First-principles data

[LDA] α-In2Se3 bilayer with inward-facing fourfold-coordinated sides along the AcBbA BcCaB → AcBbA CaAbC sliding path, under -2% biaxial strain, stacking listed bottom to top, anions in uppercase (remark: not checked against measurements; a layer's own planes slip at some shifts, so it may keep its form only by symmetry; a change to the β form may be easier than sliding): sliding barrier = 18.49 meV per unit cell, sliding barrier per area = 1.403 meV/Å²